Compound & Space group & Case & Method & Result \\
\hline
BiMg$_{2}$O$_{2}$(PO$_{4}$) & Cmcm & (110) surface, terminated by MgO over 2 O & DFT-r2SCAN & surface relaxation Δz of the outer O atoms (relative to the slab center, outward positive) 0.34 angstrom; surface relaxation Δz of the outer Mg atoms (relative to the slab center, outward positive) -0.18 angstrom \\
(100) MgHfF$_{6}$ surface & Fm-3m & terminated by a half-occupied layer of F over MgHfF$_{4}$ & DFT-r2SCAN & surface relaxation Δz of the outer F atoms (relative to the slab center, outward positive) 0.05 angstrom \\
(110) Nb$_{3}$Al$_{2}$N surface & P4$_{1}$32 & terminated by 2 Nb over 2 Al & DFT-r2SCAN & surface relaxation Δz of the outer Nb atoms (relative to the slab center, outward positive) -0.20 angstrom \\
(111) rock-salt yttrium monoselenide surface & - & terminated by a half-occupied layer of Se over Y & DFT-r2SCAN & surface relaxation Δz of the outer Se atoms (relative to the slab center, outward positive) -0.06 angstrom \\
(210) FeCoP surface & Pnma & terminated by P over Fe & DFT-r2SCAN & surface relaxation Δz of the outer P atoms (relative to the slab center, outward positive) 0.18 angstrom \\
Sc5Sn3Si & P63/mcm & (10-11) surface, ending in half a plane of Sc2Si over Sn & DFT-r2SCAN & surface relaxation Δz of the outer Si atoms (relative to the slab center, outward positive) -0.01 angstrom \\
(112) MoMn$_{2}$B$_{4}$ surface & Immm & terminated by B over MnB & DFT-r2SCAN & surface relaxation Δz of the outer B atoms (relative to the slab center, outward positive) -0.08 angstrom \\
(011) thallium mononitrate-III surface & Pnma & terminated by O over N and O & DFT-r2SCAN & surface relaxation Δz of the outer O atoms (relative to the slab center, outward positive) -0.22 angstrom \\
(100) HoMnSi surface & Pnma & terminated by Si over Mn & DFT-r2SCAN & surface relaxation Δz of the outer Si atoms (relative to the slab center, outward positive) -0.16 angstrom \\
(001) Ba$_{4}$Sn$_{3}$O$_{10}$ surface & Cmce & terminated by a half-occupied layer of O over O & DFT-r2SCAN & surface relaxation Δz of the outer O atoms (relative to the slab center, outward positive) -0.40 angstrom \\
(001) Eu$_{4}$As$_{2}$O surface & I4/mmm & terminated by Eu over As & r2SCAN+rVV10 & surface relaxation Δz of the outer Eu atoms (relative to the slab center, outward positive) -0.04 angstrom \\
(001) Gd$_{2}$AlGe$_{2}$ surface & C2/c & terminated by a half-occupied layer of Al over Gd & DFT-r2SCAN & surface relaxation Δz of the outer Al atoms (relative to the slab center, outward positive) -0.14 angstrom \\